DFT results

With PBEsol+D3(BJ), we obtain for ordered Sr0.5Ca0.5S2 (C2/m) (remark: doubtful: it includes the strain energy of another functional's geometry) a formation energy of -1.5 eV/atom.
Calculations on Al5N2Sb3 (Cm) with r2SCAN meta-GGA yield a mean distance from the Al site to its first shell of neighbours of 2.190 Å.
Calculations on Sr3Al3Ge2TaO14 (P321) with DFT-LDA yield an electron effective mass of 0.45 m_e.
With r2SCAN meta-GGA, we obtain for ordered InBr0.8I0.2 (C2/m) (under +1.2% shear between [001] and [010]) (remark: doubtful) a hole mass (harmonic mean over directions) of 0.304 m_e.